According to r2SCAN+rVV10, Ba₆ZnN₂ (C2/m) has an electric field gradient Vzz at Zn of -3.16 ×10²¹ V/m², a η of the EFG at Zn of 0.89, a Zn quadrupolar coupling constant CQ (absolute value) of 9.32 MHz, a frequency of the uppermost Zn NQR line of 2.51 MHz, an electric field gradient Vzz at N of 1.26 ×10²¹ V/m² and a η of the EFG at N of 0.76.
At the r2SCAN+rVV10 with HSE06 band edges level, Cl replacing F in C₃₂H₂₈F₆N₈O₄Zn (P1̄) (2i site, fractional coordinates 0.5, 1.0, 0.66, in equilibrium with the competing phases the host would decompose into) shows a formation energy at the VBM for charge state 0 of 0.68 eV.
At the HSE06 hybrid DFT level, F on N's site in amorphous Si2N2O (mean over sites) (remark: this method missed its lab check in oxides; a learned potential made the glass; only 1 of 6 sites gave a value) shows an E_vert(+2→+1) referenced to the valence band maximum of 3.04 eV and an Ec − E_vert(+2→+1) of 1.19 eV.
According to r2SCAN with HSE06 band edges, La on Y's site in A-type Y2O3 (P-3m1) (in the growth that favours it most) has a defect formation enthalpy with the Fermi energy at midgap of 0.33 eV.